rock-salt MgO, Ag$_\text{Mg}$ defect, total spin moment of 1 μB in the 0 charge state and 0 μB in the -1 charge state / HSE06 (remark: such values missed their lab check) / photoluminescence linewidth at 0 K for recombination of a conduction-band electron with the defect in charge state 0 0.73 eV / spectral width of the emission at T = 0 K (h⁺ capture, initial q = -1) 0.66 eV
elementary step *CH$_{3}$CH$_{2}$CH$_{2}$CH → *CH$_{3}$CH$_{2}$CH$_{2}$C + *H on tetragonal-phase MoSi$_{2}$(110) with mixed Mo/Si termination / harmonic transition-state theory on rev-vdW-DF2 (remark: this method missed its lab check on barriers) / log10 of the forward rate constant in s⁻¹ at 200 °C 11.5 / log10 of the forward rate constant in s⁻¹ at 300 °C 11.8 / log10 of the forward rate constant in s⁻¹ at 400 °C 12.0 / lg(k$_{rev}$/s⁻¹) at 300 °C, site-normalised, unit coverages 6.9
H$_{2}$O* dissociation to OH* + H* on (CH$_{3}$)$_{3}$CN/Mo(321) with 3.0 (CH$_{3}$)$_{3}$CN species/nm², 1.67 nm² surface supercell / harmonic transition-state theory on r2SCAN+rVV10//rev-vdW-DF2 (remark: the same calculation in rev-vdW-DF2 missed its lab check on clean surfaces' barriers; the layer has a lower arrangement that the search missed; counts from the reactant's rearranged layer; the top may be too high, as its layer is in a higher form than the reactant's; the search may have missed a lower arrangement of the layer; any barrier to entering the layer is left out) / log10(reaction probability per collision from the gas) at 300 °C, site blocking by the layer ignored 0.0
non-crystalline GeSe, reaction Ge-Se + NH3 → Ge-NH2 + H-Se of one molecule with one Ge-Se bond, search over bonds of this kind, lowest result / PBE0-D3(BJ) on r2SCAN+rVV10 geometries (remark: barely checked against measurements; a learned potential made the glass; probably about 0.2 eV too low, to judge by coupled cluster on molecules) / E$_{TS}$ (vs. free gas + empty glass) 1.14 eV
Si$_{2}$CN$_{4}$ (Aea2), Sc$_\text{Si}$ defect, chemical potentials referenced to the elemental phases / HSE06 (remark: a hybrid suits this metal reservoir poorly; not checked against measurements) / formation energy (E$_{F}$ = E$_{g}$/2) -0.43 eV / favoured charge state with the Fermi energy at the middle of the band gap -1 e / defect formation energy ΔH$_{D}$,q (q = +1, E$_{F}$ = E$_{V}$) 1.73 eV / defect formation energy ΔH$_{D}$,q (q = 0, E$_{F}$ = E$_{V}$) 1.82 eV / defect formation energy ΔH$_{D}$,q (q = -1, E$_{F}$ = E$_{V}$) 2.46 eV
hydroxyl-covered monoclinic ZrO$_{2}$(001) with 7.5 bridged OH groups per nm², band of the rock of CH3 bonded to Si (the highest in wavenumber of 3 such; 3 modes per cell) at the reacting site after the step O-H* + SiMe3(NMe2) → O-SiMe3* + HNMe2, 1.1 nm² supercell / PBEsol (remark: not checked against measurements; the product may have lower forms) / absolute IR intensity A per cell (E-field perpendicular to the surface) 14 km/mol
antipolar orthorhombic (Pbca) ZrO2 with Mg on 6.25% of the cation sites and compensating vacancies on 3.12% of the O sites, clamped to the polar phase's (001) plane at 0% biaxial strain, in its own lowest orientation, one quasi-random Zr30Mg2O62 cell / r2SCAN+rVV10 / crystal volume per cation-sublattice site 33.78 Å³ / mean biaxial stress (tension positive) 2.3 GPa
Y adatom on a free-standing 1T-HfSe$_{2}$ monolayer with a nearest-neighbour Se divacancy across the layer, one vacancy in the top and one in the bottom face / RPBE on r2SCAN+rVV10 geometries (remark: not checked against measurements; may not be converged; the empty opening is metastable) / through-sheet diffusion barrier from where the atom lands 1.29 eV / through-sheet diffusion barrier from the deepest site 1.28 eV
AlI* → Al* + I* on Al/Co-terminated CoAl(110) with 6.6 O/nm² preadsorbed, 0.91 nm² surface supercell / r2SCAN+rVV10//rev-vdW-DF2 (remark: this method puts whole depositions too far uphill; the energy of spin polarization is rev-vdW-DF2's; the slab's lower magnetic state isn't used) / reaction energy E$_{rxn}$, non-interacting separate adsorbates 0.37 eV
CoSi (P2$_{1}$3), isolated 1.75 nm thick (100) slab, thickness 32 atomic layers, each face terminated by Co and Si and cut 0.87 Å above the subsurface Co/Si layer, ordered N adatoms on the top face only, areal density 5.2 nm⁻² / PBEsol on rescaled r2SCAN geometries (remark: functionals differ widely on its moments) / max. site magnetic moment 0.26 Bohr magnetons / minimum atomic magnetic moment m$_{min}$ (negative when opposite to the largest moment) -0.04 Bohr magnetons / net magnetic moment per 33-atom cell (sum of atomic moments) 0.26 Bohr magnetons
gas-phase ion-pair formation e⁻ + CoCp(CO)(OH2) → CoCp(OH2)⁻ (rearranged) + CO⁺ + e⁻ / PBE0-D3(BJ)//ωB97X-D3(BJ) (remark: not checked against measurements; a ground state's spin is unsure) / thermochemical threshold at 0 K 14.26 eV
clean Ir(111) surface, band of the wag of CH2 bonded to C and Ir (one mode per cell) at the reacting site after the step Pt(MeCp)Me3 → C9H15Pt* + H* (Pt(MeCp)Me3 dissociates at a C-H bond of the ring's methyl), 1.0 nm² supercell / r2SCAN+rVV10 (remark: the product may have lower forms) / contrib. of named motion to band 59 %
surface reaction AlH$_{3}$Cl* → AlH$_{2}$Cl* + H* over η2-CuAl(001) (Al/Cu termination, b < c < a setting) / rev-vdW-DF2 / length of the breaking Al-H bond in the transition state 2.64 Å / imaginary frequency of the transition state (magnitude, rigid slab) 84 cm^-1 / q$_{ads}$(TS), net Bader charge -1.07 e / zero-point energy contribution to the forward activation barrier -0.06 eV
hydrogen transfer from adsorbed CH$_{2}$CCHC to the Si-terminated HfSi(210) surface (b < c < a setting) to form adsorbed CHCCHC / optB88-vdW//rev-vdW-DF2 (remark: not checked against measurements) / reaction energy E$_{rxn}$, non-interacting separate adsorbates 0.68 eV
a Si dangling bond (backed by three C) near the interface of Al2O3 on 4H-SiC(0001), 0.9 Å into the 4H-SiC from interface 1, the Si face, (0001), of 4H-SiC against Al2O3, total charge -1, reaction: among the atoms of Si-H + H in a bond of the channel, a step that breaks C-H, Si-H, O-Al and Al-O and forms Si-C, Si-H, O-Al, Al-O, Al-H, Al-O, O-Al and Al-H / HSE06 (remark: one path at one site in one model; a more direct path may be much lower; more than one step, with one saddle converged; not checked against measurements) / energy of the transition state relative to the neutral dangling bond alone, H2 in the gas and an electron at the conduction edge of 4H-SiC 2.41 eV
a-In–Ga–Zn–O with cation ratio In:Ga:Zn = 5:1:3, O atom (bonded to 1 Ga and 2 Zn; 1.67 Å from the defect) at interstitial H (charge -1; as a hydroxyl; nearest metals Zn at 2.3 Å, Zn at 2.4 Å, In at 2.5 Å, Zn at 2.7 Å and Ga at 2.8 Å) / LAK on r2SCAN geometries (remark: such values missed their lab check; a learned potential made the glass; the structure isn't a minimum in HSE06; it may ionize in a larger cell; metals trap two of the electrons, and in HSE06 such forms are almost never as stable as charge +1; includes a lasting rearrangement of the glass) / NQCC C_Q for ¹⁷O 3.42 MHz